Relaxed structures from a DFT study of Zn on Hf's site near the interface of amorphous HfO2 on amorphous InGaZn4O7

They can include metastable forms and reference structures, such as a clean host or a free molecule. Learned potentials proposed many of the starting structures, and made any amorphous part.

A periodic cell (Ga22Hf79In22O314Zn89, charge -1, net moment 1 μB), relaxed in HSE06:
526
Lattice="11 11 0 -11 11 0 0 0 26.5684" pbc="T T T"
O -6.586 8.638 0.077
O 4.362 8.606 0.207
O -0.024 7.137 0.544
O -0.056 18.13 0.536
O 2.963 17.496 0.639
O 2.944 6.5 0.656
In 1.472 2.507 0.849
In 1.463 13.528 0.843
O -4.196 8.985 0.869
O -1.265 9.509 0.865
O -1.284 20.516 0.86
O 6.747 8.979 0.955
Zn 0.2 10.785 1.018
Zn 0.169 21.791 1.042
Zn -3.647 7.114 1.09
Zn -3.66 18.116 1.085
O -4.817 5.554 1.32
O -4.838 16.561 1.306
Zn -8.13 8.399 1.356
Zn -5.088 12.807 1.393
Zn 5.894 12.815 1.441
O 1.285 4.468 1.471
Zn 2.835 8.366 1.474
O -9.128 9.98 1.506
In -2.991 10.53 1.528
In 7.982 10.518 1.55
O -5.831 10.993 1.479
O 1.308 15.497 1.453
O 1.834 9.953 1.63
O 5.155 11 1.559
Zn 4.419 17.023 1.933
O -0.131 1.584 2.026
Zn 4.416 6.053 1.965
O -0.127 12.597 1.999
Zn -0.817 7.934 2.173
Zn -7.662 11.081 2.158
Zn 3.308 11.077 2.198
Zn -0.832 18.933 2.165
O -3.17 12.441 2.265
O 7.821 12.444 2.261
Zn -5.433 9.194 2.434
Zn 5.533 9.152 2.546
O -8.372 12.874 2.48
O 2.624 12.892 2.474
O -5.586 14.218 2.596
O 5.4 14.251 2.619
O -2.105 4.121 2.703
Zn -4.081 4.388 2.716
Ga -1.691 13.37 2.745
O -2.107 15.129 2.681
Zn -4.089 15.383 2.689
Ga -1.695 2.361 2.764
O -2.557 7.24 2.774
O -6.727 7.846 2.798
O -2.566 18.249 2.775
O 4.234 7.81 2.914
Zn 1.48 5.172 3.211
Zn 1.483 16.194 3.206
O -3.933 9.968 3.548
O 3.459 5.421 3.616
O 7.062 9.975 3.585
O 3.462 16.476 3.619
Zn 0.99 1.852 3.722
O 0.119 6.501 3.671
Zn 0.987 12.858 3.716
In -7.257 14.218 3.729
In 3.731 14.235 3.746
O 0.117 17.508 3.665
O -0.744 9.164 3.926
O -0.72 20.172 3.919
O -7.003 10.575 4.005
O 3.988 10.586 4.046
In -1.95 5.706 4.13
In -1.961 16.707 4.119
O 1.731 3.532 4.443
Zn -2.793 8.652 4.384
Zn 8.222 8.666 4.407
Zn -5.207 11.224 4.389
Zn 5.785 11.237 4.407
O 1.729 14.552 4.432
O -1.044 1.878 4.503
O -1.035 12.88 4.481
Ga 3.716 18.151 4.484
O -3.907 4.889 4.64
Ga 3.625 7.047 4.614
O 2.185 8.344 4.619
O -3.916 15.883 4.618
O 2.219 19.344 4.618
Zn -0.865 10.941 4.715
Zn 10.14 10.94 4.726
Ga 0.397 7.948 4.784
Ga 0.421 18.947 4.777
O -5.989 13.076 5.041
O -9.714 11.313 5.105
O 1.275 11.311 5.102
O 5.008 13.09 5.054
Ga -8.25 10.047 5.178
Ga 2.728 10.028 5.185
Zn -4.644 14.371 5.49
Zn 6.357 14.381 5.509
O -2.719 7.2 5.667
O -5.935 7.419 5.68
O 5.043 7.387 5.731
O -2.729 18.194 5.663
Zn 1.045 4.682 5.919
O -0.959 4.962 5.868
Zn 1.009 15.662 5.932
O -0.986 15.948 5.857
Zn -1.438 3.063 6.1
Zn -4.476 6.157 6.098
O 8.906 10.439 6.127
O -2.078 10.452 6.134
Zn -1.447 14.05 6.087
Zn -4.477 17.147 6.085
O 2.375 6.08 6.288
O -4.97 10.863 6.376
O 6.011 10.859 6.397
O 2.268 17.026 6.428
O 0.076 7.929 6.586
O 0.052 18.937 6.568
Ga 1.192 1.353 6.66
Ga 1.185 12.334 6.666
O -3.235 13.431 6.742
O 7.765 13.432 6.748
Zn -5.641 9.003 6.772
Zn 5.355 8.989 6.775
Zn -6.328 12.302 6.772
Zn 4.668 12.312 6.782
O 0.454 2.99 6.932
O 3.291 9.509 6.901
O -7.65 9.582 6.882
O 0.439 13.966 6.932
O -5.638 15.515 6.896
O 5.354 15.531 6.91
Ga -3.311 11.523 6.958
Ga 7.684 11.52 6.956
In -1.542 6.57 7.329
In -1.548 17.567 7.318
Zn -0.823 9.562 7.372
O 2.853 12.132 7.423
O -8.147 12.167 7.428
Zn -0.82 20.569 7.369
Zn 3.713 5.304 7.501
Zn 3.685 16.278 7.512
Zn 1.993 7.653 7.565
Zn 1.899 18.555 7.641
O 0.138 0.282 7.725
O 0.155 11.258 7.743
O -3.373 5.54 8
O -3.371 16.537 7.995
O -4.664 8.347 8.37
O 6.342 8.351 8.375
In -4.416 14.667 8.428
In 6.576 14.672 8.443
Ga -8.33 10.453 8.471
Ga 2.657 10.453 8.489
O -5.747 13.026 8.501
O 5.247 13.029 8.512
Zn 0.642 3.89 8.729
O -0.335 5.568 8.742
Zn 0.643 14.887 8.726
O -0.319 16.58 8.729
O -1.614 8.39 8.756
O -3.299 11.263 8.764
O 7.703 11.266 8.762
O -1.604 19.393 8.754
O 1.472 20.067 8.834
O 2.608 4.151 8.908
O 3.506 6.892 8.859
O 1.479 9.064 8.871
O 2.605 15.128 8.943
O 3.5 17.884 8.896
Zn 3.325 13.345 9.231
Zn -7.675 13.356 9.205
Ga 0.257 0.918 9.456
Zn -6.372 8.352 9.489
Zn 4.633 8.355 9.499
Ga 0.254 11.914 9.468
In -4.262 6.465 9.629
O -6.804 10.25 9.607
O 4.194 10.252 9.609
Zn -5.26 11.545 9.628
Zn 5.741 11.537 9.627
In -4.261 17.467 9.62
O -0.301 2.586 9.822
In -3.304 9.347 9.814
In 7.706 9.345 9.808
O -8.947 11.754 9.84
O -0.312 13.583 9.814
O 2.053 11.767 9.852
O -5.642 15.901 10.033
O 5.364 15.894 10.049
In -0.069 8.933 10.297
In -0.056 19.944 10.297
O -0.878 10.866 10.404
O 10.124 10.874 10.396
Zn -2.743 12.353 10.449
Zn 8.258 12.355 10.446
O -3.632 14.124 10.404
O 7.371 14.123 10.416
In 3.311 5.512 10.459
Ga -0.737 5.916 10.474
In 3.316 16.5 10.48
Ga -0.727 16.926 10.462
O -2.58 6.11 10.896
O -4.934 7.993 10.872
O 6.075 7.995 10.874
O -2.571 17.118 10.878
O -6.923 13.089 11.033
O 0.496 7.122 11.088
O -4.098 10.986 11.101
O 6.91 10.984 11.097
O 4.085 13.081 11.055
O 0.518 18.127 11.069
Zn 5.574 14.342 11.382
Zn -5.431 14.351 11.363
O -2.072 8.864 11.493
In -7.665 10.978 11.538
In 3.325 10.98 11.549
O -2.06 19.861 11.486
Zn -2.577 15.27 11.637
Zn -2.582 4.263 11.661
O -0.588 4.547 11.719
O -0.579 15.556 11.704
Zn -0.245 2.62 11.783
Zn -0.242 13.628 11.774
O -9.401 9.799 11.924
O 1.588 9.808 11.939
O 3.706 6.947 12.024
O 2.306 4.607 12.077
O 2.298 15.606 12.093
O 3.711 17.924 12.069
Zn 2.044 7.959 12.179
Zn 9.409 10.612 12.244
Zn 2.051 18.95 12.179
Zn -1.577 10.609 12.262
O -1.921 12.591 12.306
O 9.072 12.592 12.319
Zn -8.254 13.669 12.392
Zn 2.748 13.672 12.405
Zn -2.692 7.388 12.563
Ga -5.839 7.956 12.59
Ga 5.159 7.953 12.59
O -6.281 9.744 12.588
O 4.71 9.744 12.585
Zn -2.7 18.387 12.551
Zn 6.36 10.795 12.947
O 1.023 1.822 12.96
Zn -4.627 10.795 12.958
O 1.02 12.829 12.955
Zn 0.536 5.455 13.083
Zn 0.529 16.459 13.085
O -5.867 15.012 13.164
O 5.128 15.016 13.177
O -4.455 7.039 13.427
O 6.544 7.014 13.414
O -7.273 11.94 13.45
O 3.717 11.937 13.466
O -2.842 4.081 13.586
Zn 3.459 5.083 13.647
O -2.825 15.094 13.556
Zn 1.045 10.84 13.697
Zn -9.949 10.853 13.681
Zn 3.457 16.095 13.653
O 1.404 7.104 13.783
O -4.461 12.627 13.794
O 6.525 12.623 13.792
O 1.391 18.122 13.791
O -1.449 6.631 13.886
O -0.8 9.946 13.896
Ga -2.729 13.267 13.881
Ga 8.259 13.252 13.897
O -1.432 17.64 13.863
O -0.792 20.969 13.874
Zn -4.536 5.096 13.974
Zn -4.518 16.075 13.973
O 7.174 9.581 14.249
O -3.819 9.604 14.292
Zn -0.261 19.114 14.348
O 2.938 3.188 14.387
Zn -0.256 8.089 14.358
O 2.935 14.189 14.403
O -0.087 4.243 14.617
Zn -6.929 10.27 14.615
Zn 4.068 10.26 14.619
O -0.088 15.25 14.628
O -6.489 8.208 14.72
O 4.522 8.183 14.694
Hf -6.201 13.249 14.684
Hf 4.789 13.234 14.702
O -8.815 9.721 14.887
O 2.191 9.695 14.886
Hf 1.119 2.678 14.978
Hf 1.111 13.665 14.971
O -1.681 12.532 15.197
O 9.314 12.55 15.227
Hf -1.755 5.203 15.338
Hf -1.73 16.25 15.346
Hf 2.59 7.696 15.441
Hf -2.24 10.31 15.408
Hf 8.738 10.307 15.357
Hf 2.579 18.721 15.438
O 3.105 5.741 15.453
Hf 6.505 7.828 15.517
Hf -4.479 7.861 15.53
O 3.088 16.761 15.454
O -3.75 5.884 15.601
O -10.029 11.838 15.575
O 0.972 11.822 15.558
O -3.741 16.883 15.604
O -6.235 11.705 16.017
O 4.75 11.687 16.029
O -5.912 14.775 16.041
O -2.51 19.32 16.045
O -2.528 8.339 16.119
O 5.061 14.774 16.058
O 0.657 7.92 16.158
O -2.813 14.758 16.23
O 0.645 18.975 16.17
O -2.847 3.739 16.321
O 7.51 11.459 16.471
O -3.456 11.466 16.555
O -0.778 20.998 16.633
O -0.742 9.971 16.664
O 1.82 3.303 16.788
O 1.795 14.304 16.789
Hf -9.712 10.277 16.855
Hf 1.317 10.256 16.864
O -5.595 6.619 17.007
O 5.407 6.617 17.028
O -5.135 9.133 16.993
O 5.891 9.128 16.969
O -1.213 5.999 17.074
Hf 3.346 15.63 17.141
O -1.175 17.024 17.114
Hf 3.365 4.636 17.159
O -8.102 8.797 17.197
O 2.932 8.784 17.176
Hf -2.273 13.077 17.241
Hf 8.684 12.999 17.281
Hf -4.438 4.772 17.376
Hf -4.412 15.727 17.38
Hf -0.866 7.978 17.494
Hf -0.925 19.029 17.463
Hf -5.154 11.093 17.665
Hf 5.862 11.086 17.672
O 1.915 11.712 18.032
O -0.759 3.494 18.051
O -9.054 11.689 18.056
O -0.764 14.512 18.066
Hf -6.522 7.957 18.187
Hf 4.537 8.048 18.189
O -0.8 1.039 18.271
O 2.951 6.243 18.314
O -0.85 12.032 18.303
O -3.758 13.876 18.34
O 2.956 17.268 18.286
O 7.102 13.861 18.361
Hf 0.913 2.3 18.487
Hf 0.908 13.313 18.5
O -6.118 15.274 18.504
O 4.865 15.369 18.501
O 0.412 9.292 18.628
O -3.302 5.823 18.741
O -3.314 16.799 18.728
O 0.266 20.408 18.676
O 8.655 8.677 18.801
O -2.227 8.658 18.922
O 7.634 11.415 18.898
O -6.239 9.89 18.972
O 4.812 9.968 18.973
O -3.516 11.314 19.015
O 5.32 12.732 19.036
O 2.328 3.81 19.169
Hf -1.408 5.095 19.157
O 0.185 6.686 19.195
O -5.912 12.498 19.216
O 2.328 14.846 19.164
Hf -1.454 16.104 19.191
O 0.296 17.874 19.315
Hf 9.421 10.571 19.541
Hf -1.671 10.611 19.568
O -5.361 7.417 19.824
O 5.638 7.477 19.85
Hf 1.833 5.689 20.044
Hf -6.825 14.24 20.103
Hf 4.212 14.297 20.109
Hf 1.842 16.702 20.058
O -2.323 3.571 20.348
Hf -3.326 7.65 20.271
Hf 7.677 7.743 20.301
Hf -3.797 13.012 20.334
Hf 1.122 8.878 20.412
Hf 7.22 12.948 20.396
O -2.342 14.648 20.388
Hf 1.094 19.785 20.378
O 0.678 1.996 20.501
O -8.563 10.305 20.546
O 2.355 10.367 20.492
O 0.653 13.036 20.503
O 2.715 7.566 20.636
Zn 4.296 10.884 20.574
Hf -6.616 10.979 20.565
O 2.771 18.571 20.608
O -0.05 4.643 20.734
O -0.049 15.697 20.723
O -2.02 12.145 20.845
O -2.026 6.36 20.934
O 9.024 12.059 20.879
O -2.02 17.421 20.928
O -0.169 10.37 21.016
O 3.397 12.706 21.017
O 8.591 9.408 21.144
O -5.111 14.44 21.113
O 5.924 14.448 21.124
O -0.033 21.375 21.076
O 3.532 4.965 21.173
O -7.649 12.662 21.203
O 3.571 16.018 21.183
O -2.663 9.516 21.277
O 6.14 11.48 21.335
O -4.818 11.524 21.438
Hf -0.941 2.711 21.536
Hf -0.962 13.741 21.555
Hf -6.295 7.382 21.665
Hf 4.684 7.494 21.671
Hf -9.401 11.691 21.837
Hf 1.703 11.78 21.768
O -6.236 9.432 21.874
O -0.068 7.98 22.049
O -4.261 7.944 22.14
O 4.501 9.44 22.064
O 0 19.007 22.057
O 6.698 8.195 22.16
O 1.368 5.941 22.304
O 1.411 16.951 22.314
Hf -0.773 5.863 22.438
Hf -0.773 16.92 22.458
O 5.85 5.987 22.576
O -5.278 5.882 22.666
Hf -4.338 10.009 22.669
O 7.795 13.481 22.665
O -3.169 13.564 22.655
Hf -1.058 9.874 22.834
Hf 9.794 9.88 22.779
Hf 6.241 10.193 22.807
O -0.142 1.171 22.931
O 1.55 9.732 22.922
O -0.081 12.175 22.929
O 1.747 3.316 23.009
O -9.223 9.724 23.011
O 1.767 14.25 22.961
Hf -4.45 15.128 22.963
Hf 6.54 15.072 22.985
Hf 2.968 4.753 23.137
Hf 2.96 15.702 23.131
O -0.724 3.916 23.179
O -0.683 14.956 23.179
O 3.534 7.122 23.319
O -2.734 5.477 23.443
Hf 1.525 7.706 23.424
O 3.571 18.289 23.36
O 8.15 10.818 23.502
O -2.68 10.904 23.53
O -2.709 16.512 23.46
Hf 1.546 18.735 23.461
O -6.368 14.556 23.636
O 2.496 11.967 23.71
O 4.621 14.501 23.656
O -2.129 19.237 23.74
O -2.161 8.296 23.794
O -8.664 12.036 23.791
Hf 7.105 7.151 24.038
Hf -3.87 7.083 24.094
O -5.265 11.637 24.232
O 5.655 11.61 24.251
Hf 0.564 2.474 24.473
O -0.019 6.741 24.479
O -4.906 8.913 24.466
Hf 0.517 13.501 24.473
O -0.025 17.721 24.475
O 5.895 8.847 24.575
Hf -3.25 12.525 24.602
Hf 7.78 12.477 24.625
O -0.182 9.668 24.737
O -0.2 20.663 24.659
Hf -6.94 12.923 24.833
Zn -1.858 4.118 24.883
O 2.465 5.686 24.905
Hf 1.853 10.466 24.903
Hf 4.04 12.921 24.887
O -3.821 14.59 24.949
Zn -1.872 15.168 24.873
O 2.474 16.673 24.861
Hf -9.145 10.44 24.984
O 7.192 14.543 24.972
O -1.452 2.059 25.083
O -1.46 13.123 25.071
O 5.601 6.12 25.209
O 2.247 8.479 25.179
O -5.382 6.134 25.266
O 2.138 19.41 25.3
Hf -7.081 7.165 25.449
Hf 3.925 7.185 25.459
O 2.399 2.908 25.617
Hf -1.138 8.106 25.632
O 2.367 13.914 25.586
Hf -1.134 19.115 25.603
O -0.026 4.104 25.728
O -7.324 11.047 25.723
O -0.029 15.133 25.734
O 3.629 11.056 25.811
O -2.785 6.99 25.905
O -2.832 18.091 25.886
O 0.824 0.876 26.048
Hf -5.423 10.216 26.009
O 0.833 11.882 26.01
Hf 5.499 10.172 26.138
Zn -5.102 15.427 26.228
O -3.703 11.408 26.284
O 7.256 11.358 26.283
Zn 5.934 15.41 26.257
Hf 1.09 5.632 26.406
O -5.898 13.629 26.364
O 5.099 13.636 26.409
Hf 1.087 16.661 26.383
